First-principles data

SevenNet-0 (machine-learned potential) run on rhombohedral BiLiS2 (space group R-3m, No. 166), (0001) in-plane biaxial strain of +0.75% finished: total energy per atom referenced to zero strain = 0.651 meV atom⁻¹, average of the two in-plane principal stresses (tension taken as positive) = 0.638 GPa
PBEsol run on rhombohedral Sn2CdAs2 (space group R-3m, No. 166), +4.5% shear deformation between [11-20] and [1-100] finished: density of states within about 0.2 eV of the Fermi energy = 0.283 states/eV per atom, total energy per atom referenced to zero strain = 4.475 meV atom⁻¹, shear stress τ = 1.354 GPa